DFT results

We ran DFT (r2SCAN) on a sheet of CrI3 and found that its ionization potential is 6.16 eV.

When a BaMgS2(100) slab (space group Pnma) (14.3 Å film) is calculated with PBEsol+D3(BJ), the ionization potential is 5.02 eV.

We ran HSE12+SOC on an ordered In0.8Ga0.2As0.6Sb0.4(11-20) slab (space group R3m) (6.6 Å film) and found that its ionization potential is 5.23 eV.

We ran DFT-LDA on an isolated sheet of Y2GeCl2 (space group R-3m) (2 layers) and found that its ionization potential is 4.58 eV.

We ran DFT (r2SCAN) on an ordered In0.25Al0.75As0.75Sb0.25(11-20) slab (space group P3m1) (4.2 Å film) and found that its ionization potential is 5.70 eV.

When a NaPrTiO4(100) slab (space group P4/nmm) (3.7 Å film) is calculated with DFT (PBEsol), the ionization potential is 2.76 eV.

When an isolated sheet of ordered SnS1.5Se0.5 (space group C2/m) (2 layers) is calculated with PBEsol+D3, the ionization potential is 6.25 eV.

When a (100) film of CuGa2AsTe2 (about 10 Å thick (on the ordered crystal's own axes)) is calculated with DFT (r2SCAN), the ionization potential is 4.11 eV.

We ran DFT-LDA on the (100) surface of ScAlO3 perovskite (space group Pnma) (5.2 Å film) and found that its ionization potential is 6.22 eV.

We ran DFT (r2SCAN) on the (010) surface of InBiS2 (space group C2/m) (5.6 Å film) and found that its ionization potential is 5.33 eV.

We ran DFT (r2SCAN) on a Na3TaS4(100) slab (space group I-42m) (15.4 Å film) and found that its ionization potential is 5.65 eV.

When a (001) film of AgBS2 (about 9 Å thick (on the ordered crystal's own axes)) is calculated with DFT (r2SCAN), the ionization potential is 6.19 eV.

When a (100) film of BaGaAlTe4 (about 8 Å thick (on the ordered crystal's own axes), with Se for the outermost Te) is calculated with PBEsol+D3, the ionization potential is 5.42 eV.

We ran DFT (r2SCAN) on an Ag2AlBO4(100) slab (space group I-4) (7.2 Å film) and found that its ionization potential is 5.64 eV.

We ran hybrid DFT (HSE06) on an In2ZrCl6(001) slab (space group C2/m) (22.9 Å film) and found that its ionization potential is 7.17 eV.

We ran DFT-LDA on a PbO2(110) slab (space group C2/m) (8.8 Å film) and found that its ionization potential is 6.90 eV.

When a film, in (100) orientation, of PtSiS (about 9 Å thick) is calculated with hybrid DFT (HSE06), the ionization potential is 5.23 eV.

We ran HISS on an ordered Cs0.5Li0.5I(001) slab (space group P4/nmm) (10.5 Å film) and found that its ionization potential is 6.18 eV.

When an ordered Si0.5Ge0.5(010) slab (space group Cm) (7.9 Å film, hydrogen-capped) is calculated with WC, the ionization potential is 4.45 eV.

We ran r2SCAN+SOC on the (110) surface of Na4GaI5 (space group C2/m) (8.6 Å film) and found that its ionization potential is 5.52 eV.

When the (100) surface of MgZn2S2Se (space group Imm2) (7.8 Å film) is calculated with r2SCAN+D3(BJ), the ionization potential is 6.22 eV.

We ran DFT-LDA on an isolated sheet of ordered MoS1.25Se0.5Te0.25 (space group Pm) (1 layer) (remark: doubtful) and found that its ionization potential is 5.44 eV.

We ran DFT (PBEsol) on the (010) surface of CdSiPAs (space group Cc) (8.1 Å film) and found that its ionization potential is 5.19 eV.

When an isolated sheet of h-BN (2 layers) is calculated with rev-vdW-DF2, the ionization potential is 6.02 eV.

We ran hybrid DFT (HSE06) on the (11-20) surface of BaFeTeO6 (space group P312) (7.6 Å film) (remark: doubtful: the k-mesh, or the interpolation on it, may be too coarse) and found that its ionization potential is 7.50 eV.

We ran hybrid DFT (HSE06) on a double perovskite Ca2ScOsO6(010) slab (11.2 Å film) (remark: not the ground state) and found that its ionization potential is 5.70 eV.

When a Rb2AuCl(10-10) slab (space group R-3m) (6.8 Å film) is calculated with mBEEF, the ionization potential is 4.47 eV.

We ran r2SCAN+SOC on a CsVS2(001) slab (space group C2/c) (10.3 Å film) and found that its ionization potential is 4.17 eV.

We ran BEEF-vdW on a Ba4SbS2(110) slab (space group Cmcm) (8.9 Å film) and found that its ionization potential is 2.40 eV.

When a ScAgTe2(001) slab (space group P-42_1m) (13.7 Å film) is calculated with r2SCAN+D3(BJ), the ionization potential is 5.30 eV.

We ran DFT (PBEsol) on a BiAsSe(110) slab (space group Pnma) (8.7 Å film) and found that its ionization potential is 4.55 eV.

We ran hybrid DFT (HSE06) on a La2ScInO6(010) slab (space group P2_1/c) (5.7 Å film) and found that its ionization potential is 5.81 eV.